According to DFT-LDA, TaNbO5 (Cm) (remark: doubtful: it includes the strain energy of another functional's geometry) has an energy measured from that of the C2/m ordering with an unlike-pair fraction of 0% of 1.188 meV/atom.